compound, symmetry, case, theory, remark, defect formation enthalpy ΔH_f [eV]
ordered Ta₀.₅Nb₀.₅S₂, "P6̄m2, hexagonal", "neutral niobium-on-tantalum antisite defect, 24-atom cell, chemical potentials of the pure elements", rVV10, "doubtful: the cells may differ in a second way, such as a distortion that only some of them made, so their differences needn't come from the stated change", -0.11
Ta₅Zr₂C₇, "C2/m, monoclinic", "neutral zirconium-on-tantalum antisite defect (site 3 of 3), 28-atom cell, chemical potentials of the pure elements", DFT (PBEsol), -, -0.50
NiMgO₂, "C2/m, monoclinic", "neutral interstitial hydrogen atom, 24-atom cell, chemical potentials of the pure elements", r2SCAN+rVV10, doubtful: it includes the strain energy of another functional's geometry, 1.89
ordered Cd₀.₇₅Mg₀.₂₅Se, "R3̄m, rhombohedral", "neutral native magnesium interstitial, 32-atom cell, chemical potentials of the pure elements", SevenNet-l3i5 (machine-learned potential), -, 0.16
ZnMg₂O₃, "C2/m, monoclinic", "neutral missing magnesium atom (site 1 of 3), 36-atom cell, chemical potentials of the pure elements", DFT (PBE), -, 7.18
ordered W₀.₅Mo₀.₅N, "P3m1, trigonal", "neutral missing molybdenum atom, 36-atom cell, chemical potentials of the pure elements", MACE-MPA-0 (machine-learned potential), -, 1.21
ordered Sn₀.₂₅Ge₀.₇₅, "P3m1, trigonal", "neutral native germanium interstitial, Sn-rich environment, 36 atoms per supercell", PET-OMat-S (machine-learned potential), "doubtful: the cell, or its vacuum, may be too small for this result", 1.23
LiSbSn₂O₆, "R3, rhombohedral", "neutral missing tin atom (site 2 of 2), 30-atom cell, chemical potentials of the pure elements", WC, doubtful: it includes the strain energy of another functional's geometry, 2.57
NiPtSi₂, "Pmc2₁, orthorhombic", "neutral platinum-on-nickel antisite defect, 32-atom cell, chemical potentials of the pure elements", DFT (PBEsol), -, -0.17
Ga4P3As, P-4m2, "neutral P interstitial, 32-atom cell, from the pure elements", SCAN, doubtful: it includes the strain energy of another functional's geometry, 3.43
NiIrSi₂, "Pmm2, orthorhombic", "neutral nickel-on-silicon antisite defect (next to 2 Ir, 4 Ni and 6 Si), 32-atom cell, chemical potentials of the pure elements", DFT (PBE), doubtful: it includes the strain energy of another functional's geometry, 1.11
InGaPAs, C222, "neutral In vacancy, under -2.4% of biaxial strain in the (110) plane (on the ordered crystal's own axes), 32-atom cell, from the pure elements", DFT (PBE), -, 3.02
MoSSe, P-6m2, "neutral Se vacancy, 24-atom cell, from the pure elements", PET-OMat-S (machine-learned potential), doubtful: it includes the strain energy of another functional's geometry, 2.69
Nb₂Li₁₆N₈O, "R3̄, rhombohedral", "neutral missing nitrogen atom (site 1 of 2), 27-atom cell, chemical potentials of the pure elements", DFT (r2SCAN), doubtful: it includes the strain energy of another functional's geometry, 4.72
Ti6BSi2, P-62m, "neutral B-on-Si antisite, 27-atom cell, from the pure elements", DFT (PBE), -, 1.62
LiFeP, P4/nmm, "neutral P vacancy, 24-atom cell, from the pure elements", DFT (PBEsol), doubtful, 4.08
Cu₄PdLa, "R3m, rhombohedral", "neutral missing palladium atom, 24-atom cell, chemical potentials of the pure elements", DFT (PBEsol), -, 1.56
TiSiC₂, "P3m1, trigonal", "neutral missing carbon atom (next to 3 Si and 1 Ti), biaxially strained by -1.5% in the (0001) plane (ordered-cell indices), supercell of 32 atoms, chemical potentials of the pure elements", AM05, doubtful: it includes the strain energy of another functional's geometry, 1.78
BiSb₃S₂Te₄, "Cm, monoclinic", "neutral missing sulfur atom (next to 3 Sb), 30-atom cell, chemical potentials of the pure elements", PBE+D3(BJ), -, 1.66
TiC, R-3m, "neutral Ti vacancy, under +3% of biaxial strain in the (111) plane, 32-atom cell, C-rich", DFT (PBEsol), -, 7.20
ordered Ge₀.₂Si₀.₈, "Cm, monoclinic", "neutral interstitial lithium atom, Si-rich environment, 30 atoms per supercell", DFT (LDA), doubtful: it includes the strain energy of another functional's geometry, 0.17
ordered Hf₀.₅Ti₀.₅B₂, "P6/mmm, hexagonal", "neutral missing boron atom, 24-atom cell, chemical potentials of the pure elements", optB86b-vdW, doubtful: it includes the strain energy of another functional's geometry, 3.63
ordered Sc₀.₇₅In₀.₂₅N, "I4/mmm, tetragonal", "neutral scandium-on-indium antisite defect, 32-atom cell, chemical potentials of the pure elements", DFT (PBE), doubtful: it includes the strain energy of another functional's geometry, -4.93
AlMn₂Nb, "Fm3̄m, cubic", "neutral missing manganese atom, 32-atom cell, chemical potentials of the pure elements", DFT (PBE), -, 1.37